{"formula": "LaAg3AuIn", "sg": "R3m", "xc": "GGA-PBEsol", "formation energy per atom [eV per atom]": -0.36}
{"formula": "MgCd2SSe2", "sg": "Immm", "xc": "LAK", "remark": "doubtful: it includes the strain energy of another functional's geometry", "formation energy per atom [eV per atom]": -0.91}
{"formula": "SrIBr", "sg": "Pnma", "xc": "optB88-vdW", "remark": "doubtful: it includes the strain energy of another functional's geometry", "formation energy per atom [eV per atom]": -2.36}
{"formula": "Ir7Cd", "sg": "Fm-3m", "xc": "GGA-PBEsol", "formation energy per atom [eV per atom]": 0.14}
{"formula": "Cs4HgP2", "sg": "R-3m", "xc": "LDA", "formation energy per atom [eV per atom]": -0.43}
{"formula": "PbCd4Te5", "sg": "Imm2", "xc": "SCAN", "remark": "doubtful: it includes the strain energy of another functional's geometry", "formation energy per atom [eV per atom]": -0.40}
{"formula": "PbSi2Ge3", "sg": "P3m1", "xc": "PET-OMAD-S (machine-learned potential)", "formation energy per atom [eV per atom]": 0.18}
{"formula": "YZn5", "sg": "P6/mmm", "xc": "r²SCAN", "formation energy per atom [eV per atom]": -0.35}